crystal; space group; case; method; remark; substitution energy E_sub [eV]
benitoite-type BaSi4O9; -; beryllium atom occupying a silicon lattice site (Be_Si) (4-fold site), 1/8 substitution; r²SCAN+rVV10; -; 5.48
Cd3Zn2S3Te2; Cm; gallium atom occupying a cadmium lattice site (Ga_Cd) (site 3 of 3), 1/9 substitution; vdW-DF; -; 0.67
ordered GaP0.25Sb0.75; R3m; tin atom occupying a gallium lattice site (Sn_Ga) (site 1 of 4), 1/16 substitution; PBEsol+D3(BJ); doubtful: it includes the strain energy of another functional's geometry; 0.90
1T-PtSe2; P-3m1; Au substituting for Pt, 1 in 9; DFT (LDA); doubtful: it includes the strain energy of another functional's geometry; 1.09
black ZnP2; -; aluminum atom occupying a zinc lattice site (Al_Zn) (site 1 of 2), 1/8 substitution; DFT-HSE06; -; 0.62
MgLaCuZn; F-43m; calcium atom occupying a magnesium lattice site (Ca_Mg), 1/8 substitution; N12; doubtful: it includes the strain energy of another functional's geometry; 0.46
Ga6N2P3As; P3m1; silicon atom occupying an arsenic lattice site (Si_As), 1/4 substitution; BEEF-vdW; doubtful: it includes the strain energy of another functional's geometry; 0.88
wurtz-stannite Cu2FeSiS4; -; boron atom occupying a silicon lattice site (B_Si), 1/4 substitution; DFT-r2SCAN; -; 1.02
wolframite-type ScTaO4; P2/c; gadolinium atom occupying a scandium lattice site (Gd_Sc), 1/4 substitution; DFT-r2SCAN; doubtful: it includes the strain energy of another functional's geometry; 0.29
Ti2Nb4N3; Cm; antimony atom occupying a niobium lattice site (Sb_Nb) (site 3 of 3), 1/12 substitution; DFT-PBEsol; -; 3.44
Cu3Zn; Pm-3m; Au substituting for Cu, 1 in 24; DFT-PBEsol; -; -0.12
Ca2Ag4Zn3Al; C222; Ga substituting for Zn (8-fold site), 1 in 9; DFT-HSE06; -; -0.26
Ca2PtNi3; R-3m; titanium atom occupying a calcium lattice site (Ti_Ca), 1/8 substitution; DFT-r2SCAN; -; 0.47
ZrMnFeP2; I-4m2; titanium atom occupying a zirconium lattice site (Ti_Zr), 1/5 substitution; PET-MAD-S 1.6 (machine-learned potential); -; 0.90
P2Se; P21/m; sulfur atom occupying a phosphorus lattice site (S_P) (next to 3 P), 1/16 substitution; vdW-DF; doubtful: it includes the strain energy of another functional's geometry; 0.48
Ga8P2As5Sb; Pm; Al substituting for Ga (site 5 of 8), 1 in 16; BEEF-vdW; doubtful: it includes the strain energy of another functional's geometry; -0.28
BaZn5; Cmcm; gallium atom occupying a zinc lattice site (Ga_Zn) (site 2 of 3), 1/20 substitution; PET-OMAD-S (machine-learned potential); -; -0.15
delafossite PtCoO2; -; gold atom occupying a platinum lattice site (Au_Pt), 1/7 substitution; r²SCAN-L; doubtful: it includes the strain energy of another functional's geometry; 0.90
Chevrel-phase Mo3Se4; -; tungsten atom occupying a molybdenum lattice site (W_Mo), 1/12 substitution; DFT-r2SCAN; -; 0.46
GeSe2; C2/m; tellurium atom occupying a selenium lattice site (Te_Se), 1/24 substitution; HSE06+D3(BJ); -; 0.51
Cu3Au-type MnNi3; -; silicon atom occupying a nickel lattice site (Si_Ni), 1/24 substitution; DFT-r2SCAN; doubtful; -1.06
Rb2Sb2Al2O7; P-3m1; chlorine atom occupying an oxygen lattice site (Cl_O) (5-fold site), 1/14 substitution; SevenNet-0 (machine-learned potential); -; 2.02
Nb3WC4; R-3m; tantalum atom occupying a tungsten lattice site (Ta_W), 1/4 substitution; AM05; doubtful: it includes the strain energy of another functional's geometry; -1.68
Zr; Fm-3m; titanium substitutional (Ti_Zr), 1/27 substitution; PET-OMat-S (machine-learned potential); -; 0.23
Ta3Ru4Al; R-3m; manganese atom occupying a tantalum lattice site (Mn_Ta) (8-fold site), 1/12 substitution; DFT-HSE06; -; -1.44
CuO; P42/mmc; gold atom occupying a copper lattice site (Au_Cu), 1/16 substitution; BEEF-vdW; doubtful: it includes the strain energy of another functional's geometry; 1.34
VCo3; Pm-3m; Al substituting for V, 1 in 8; DFT-r2SCAN; -; -0.14
MgInAlTe4; I-4; hafnium atom occupying an indium lattice site (Hf_In), 1/5 substitution; DFT-PBEsol; -; 0.64
RuRhZnSn; F-43m; aluminum atom occupying a zinc lattice site (Al_Zn), 1/8 substitution; PET-OMat-S (machine-learned potential); -; -1.20
SnSSe; P63mc; antimony atom occupying a sulfur lattice site (Sb_S), 1/8 substitution; MACE-MPA-0+D3(BJ) (machine-learned potential); -; 1.54
sulphotsumoite (Bi3Te2S); -; boron atom occupying a sulfur lattice site (B_S), 1/6 substitution; optB86b-vdW; doubtful: it includes the strain energy of another functional's geometry; 4.28
BaPdSiGe2; I4mm; arsenic atom occupying a germanium lattice site (As_Ge), 1/10 substitution; DFT-r2SCAN; doubtful; -0.31